{"compound": "ScGe3", "space_group": "Cmcm", "system": "neutral Ge vacancy (site 2 of 3), 32-atom cell, Ge-rich", "method": "PET-OMat-S (machine-learned potential)", "defect formation energy [eV]": 0.94}
{"compound": "CdHg5STe5", "space_group": "Cm", "system": "neutral Te-on-Hg antisite (site 5 of 5), 36-atom cell", "method": "HISS", "remark": "doubtful", "computed widest gap near the Fermi level [eV]": 0.528, "computed gap between filled and empty levels [eV]": 0.528}
{"compound": "La4GePTe2", "space_group": "P2/m", "system": "Br_P defect, on 1 of 4 sublattice sites", "method": "r²SCAN+SOC", "remark": "doubtful: it includes the strain energy of another functional's geometry", "substitution energy [eV]": 0.22}
{"compound": "LiNbO2", "space_group": "P63/mmc", "method": "DFT-HSE06", "computed widest gap near the Fermi level [eV]": 2.678, "computed gap between filled and empty levels [eV]": 2.446}
{"compound": "(100) Zr2Ta2WC5 surface", "space_group": "C2/m", "system": "4.6 Å slab", "method": "r²SCAN+SOC", "density of states within about 0.2 eV of the Fermi level [states/eV per atom]": 0.493}
{"compound": "GdCuGa3", "space_group": "I4mm", "method": "HSE12", "net moment [μB per atom]": 1.43}
{"compound": "(10-10) Mg2Ni3P surface", "space_group": "P63/mmc", "system": "12.7 Å slab", "method": "DFT-PBEsol", "work function [eV]": 4.09}
{"compound": "(001) orthorhombic perovskite CaCrO3 surface", "system": "7.8 Å slab", "method": "r²SCAN+rVV10", "remark": "not the ground state; doubtful: it includes the strain energy of another functional's geometry", "surface energy [J/m²]": 1.36}
{"compound": "HfNb2Ge", "space_group": "Cmcm", "method": "r²SCAN+SOC", "density of states within about 0.2 eV of the Fermi level [states/eV per atom]": 0.576}
{"compound": "Cu2Al2SeTe3", "space_group": "Cm", "method": "DFT-r2SCAN", "volume [Å³ per atom]": 26.0}
{"compound": "MgAu2Sn", "space_group": "P4/mmm", "system": "Mg_Sn (q = 0) defect, supercell of 32 atoms", "method": "r²SCAN+rVV10+SOC", "density of states within about 0.4 eV of the Fermi level [states/eV per atom]": 0.310}
{"compound": "Al3BP3As", "space_group": "Pmm2", "method": "PET-OMAD-S (machine-learned potential)", "energy of formation [eV per atom]": -0.31}